First-principles data

Q: What does HSE03 give for the neutral Ta vacancy (next to 4 Mo and 4 W) in Ta₄WMo₃ [Pmmm, orthorhombic] (simulation box of 32 atoms)?
A: The density of states within about 0.4 eV of the Fermi level is 0.707 states/eV per atom.

Q: What does PBEsol give for a neutral S interstitial in Nb2CuCS2 [P3m1] (24-atom cell)?
A: The density of states within about 0.4 eV of the Fermi level is 0.269 states/eV per atom.

Q: What does r2SCAN+SOC give for neutral antisite Nb on the Mo sublattice in NbVMo₈Si₆ [C2, monoclinic] (simulation box of 32 atoms)?
A: The density of states within about 0.4 eV of the Fermi level is 0.584 states/eV per atom.

Task: estimate the HSE06 result for vanadium-site Sn in TiVMo₆ [P4/mmm, tetragonal] (substituted fraction x = 1/4).
Answer: density of states within about 0.4 eV of the Fermi level 0.571 states/eV per atom

Task: estimate the HSE06 result for the neutral Cr self-interstitial in TiCrC [R3m, rhombohedral] (simulation box of 36 atoms).
Answer: density of states within about 0.4 eV of the Fermi level 0.522 states/eV per atom

Q: What does SOGGA give for O-site N (site 1 of 4) in Ba₂SrCr₂O₈ [R3m, rhombohedral] (substituted fraction x = 1/16)?
A: The density of states within about 0.4 eV of the Fermi level is 0.341 states/eV per atom, the spin polarisation near the Fermi level is 85.29 %, the net spin moment of the cell is 3 μB and the largest spin moment on one atom is 0.959 μB.

Task: estimate the PBEsol result for Y6Ge2SbSe3 [P-1].
Answer: density of states within about 0.4 eV of the Fermi level 0.235 states/eV per atom

Task: estimate the r2SCAN result for Rh2Pd [P-3m1].
Answer: density of states within about 0.4 eV of the Fermi level 1.535 states/eV per atom

Task: estimate the r2SCAN+SOC result for Ta₁₅PbW₁₆ [I4mm, tetragonal].
Answer: density of states within about 0.4 eV of the Fermi level 0.680 states/eV per atom

Q: What does PBEsol give for La3Ga4Cl [I4/mcm]?
A: The density of states within about 0.4 eV of the Fermi level is 0.414 states/eV per atom.

Q: What does BLYP give for vanadium-site Mo (site 2 of 2) in WV₂IrO₈ [Imm2, orthorhombic] (substituted fraction x = 1/6)?
A: The density of states within about 0.4 eV of the Fermi level is 0.331 states/eV per atom, the spin polarisation near the Fermi level is 70.36 %, the net spin moment of the cell is 7.434 μB and the largest spin moment on one atom is 1.568 μB.

Q: What does HSEsol give for Cu-site Ru (site 2 of 3) in Cu₂C₃S₃ [P1̄, triclinic] (12.5% Ru doping)?
A: The density of states within about 0.4 eV of the Fermi level is 0.180 states/eV per atom.

Task: estimate the HSE06 result for the neutral Zr vacancy in Hf₃Zr₃GaBi₂ [P6̄2m, hexagonal] (simulation box of 27 atoms).
Answer: density of states within about 0.4 eV of the Fermi level 0.421 states/eV per atom

Task: estimate the PBEsol result for Fe₄Co₃Ni₉ [P4̄m2, tetragonal].
Answer: density of states within about 0.4 eV of the Fermi level 0.835 states/eV per atom, spin polarisation near the Fermi level -47.06 %, shear modulus (Hill average) 112.8 GPa, Young's modulus (Hill average) 290.5 GPa, elastic constant C11 317.2 GPa and elastic constant C12 182.0 GPa

Q: What does optB88-vdW give for the neutral Mo vacancy (site 1 of 2) in WMo₄N₅ [P6̄m2, hexagonal] (simulation box of 40 atoms) (remark: doubtful: the cells may differ in a second way, such as a distortion that only some of them made, so their differences needn't come from the stated change)?
A: The density of states within about 0.4 eV of the Fermi level is 0.458 states/eV per atom.

Q: What does r2SCAN give for neutral antisite Zn on the Ti sublattice (site 1 of 2) in Ti₂Ir₂Co₂ZnAl [P4̄m2, tetragonal] (simulation box of 32 atoms)?
A: The density of states within about 0.4 eV of the Fermi level is 0.406 states/eV per atom, the spin polarisation near the Fermi level is 18.23 %, the net spin moment of the cell is 4.232 μB and the largest spin moment on one atom is 1.097 μB.

Q: What does PBEsol give for neutral antisite Cu on the Co sublattice in CoNi₃Cu₄ [P4mm, tetragonal] (simulation box of 32 atoms)?
A: The density of states within about 0.4 eV of the Fermi level is 0.869 states/eV per atom, the spin polarisation near the Fermi level is -47.32 %, the net spin moment of the cell is 9.813 μB and the largest spin moment on one atom is 1.701 μB.

Q: What does r2SCAN+rVV10 give for Cr substituting for Pd in TaPd2 [Immm] (1 in 18)?
A: The density of states within about 0.4 eV of the Fermi level is 0.579 states/eV per atom, the spin polarisation near the Fermi level is -1.02 %, the net spin moment of the cell is 4.101 μB and the largest spin moment on one atom is 3.532 μB.

Q: What does r2SCAN+SOC give for Zr substituting for La (6-fold site) in La3Al2 [P4/mbm] (1 in 18)?
A: The density of states within about 0.4 eV of the Fermi level is 1.110 states/eV per atom.

Q: What does HSE12s give for the neutral Fe vacancy (site 1 of 4) in Fe₅Ni₃B₄ [Amm2, orthorhombic] (simulation box of 36 atoms)?
A: The density of states within about 0.4 eV of the Fermi level is 0.262 states/eV per atom, the spin polarisation near the Fermi level is -20.86 %, the net spin moment of the cell is 46.3 μB and the largest spin moment on one atom is 3.339 μB.

Task: estimate the PBEsol result for La-site Lu (10-fold site) in La₃Pt₂ [R3̄, rhombohedral] (substituted fraction x = 1/18).
Answer: density of states within about 0.4 eV of the Fermi level 0.949 states/eV per atom

Task: estimate the vdW-DF2 result for neutral C at an interstitial site in ScCu₅Ga₇ [C2, monoclinic] (simulation box of 26 atoms).
Answer: density of states within about 0.4 eV of the Fermi level 0.284 states/eV per atom

Task: estimate the HSE06 result for a neutral Pd vacancy in MgPd2Cu [P4/mmm] (32-atom cell).
Answer: density of states within about 0.4 eV of the Fermi level 0.201 states/eV per atom

Q: What does r2SCAN give for N substituting for C (site 4 of 8) in Ta4MoSi3C8 [P3m1] (1 in 24)?
A: The density of states within about 0.4 eV of the Fermi level is 0.414 states/eV per atom.